Simulation summary

Pt₂AgAu (C2/m) was studied in DFT (r2SCAN), where its formation energy equals 0.0 eV/atom.

Within DFT (r2SCAN), Mn₅Pd₄Au (P4/mmm) is found to have a DOS at E_F with SOC of 0.20 per eV per atom.

Within r2SCAN+rVV10, RbLiPbCl₄ (P2₁/m) is found to have a centre of gravity of the occupied Cl 3p states with respect to the top of the valence band of -1.45 eV.

Y₃Ag₂Ge₄ (C2/m) was studied in DFT (r2SCAN), where its density of states at the Fermi level equals 0.31 per eV per atom.

SnSbAs (Imm2) was studied in r2SCAN+rVV10, where its B_0 equals 56 GPa.

HfZrFe₁₀ (Pmmm) was studied in DFT (r2SCAN), where its net magnetic moment μ equals 1.9 Bohr magnetons per atom.

Ba₂InGa₃ (Cm) was studied in DFT (r2SCAN), where its B_0 equals 37 GPa.

Within DFT (r2SCAN), TiCoIrZn (F-43m) is found to have a stiffness matrix element C11 of 252 GPa, a stiffness matrix element C12 of 163 GPa and a stiffness matrix element C44 of 116 GPa.

Within DFT (r2SCAN), Ca5Pt2Sn (I4/mcm) is found to have an electric field gradient (EFG) V_zz at tin nuclei of 1.49 ×10²¹ V/m² and an asymmetry parameter of the electric field gradient at Sn of 0.00.

Within DFT (r2SCAN), LaRu2Ga2B (P4/mmm) is found to have a product of resistivity and electron mean free path along the least favourable axis of 34.7 ×10⁻¹⁶ Ω m².

Within DFT (r2SCAN), Cr₃Fe₃GeAs₂ (P6̄2m) is found to have a minimum Fe–As interatomic distance of 2.40 angstrom, a minimum Fe–Ge interatomic distance of 2.44 angstrom and a minimum Cr–Ge interatomic distance of 2.60 angstrom.

Within r2SCAN+U, Ba2CuZnFe2F14 (C2/c) is found to have a formation energy of -3.0 eV/atom.

Within DFT (r2SCAN), LaPdAu4 (F-43m) is found to have a La 5d projected DOS at the Fermi level (states/eV per La atom) of 1.28, a La 4f projected DOS at the Fermi level (states/eV per La atom) of 0.095, a Pd 4d projected DOS at the Fermi level (states/eV per Pd atom) of 0.14 and an Au 5d projected DOS at the Fermi level (states/eV per Au atom) of 0.15.

Within r2SCAN+U, NaFe₂O₃ (P2₁/m) is found to have a minimum Fe–O interatomic distance of 1.95 angstrom and a minimum Na–O interatomic distance of 2.36 angstrom.

Within r2SCAN+U, CrP₂O₆ (C2/c) is found to have a splitting between the top valence band and the next same-spin band of 0.00 eV.

Ta₄FePt (P4/mcc) was studied in DFT (r2SCAN), where its stiffness matrix element C11 equals 321 GPa, its stiffness matrix element C12 equals 182 GPa, its stiffness matrix element C13 equals 161 GPa, its stiffness matrix element C33 equals 424 GPa, its stiffness matrix element C44 equals 85.4 GPa and its stiffness matrix element C66 equals 48.7 GPa.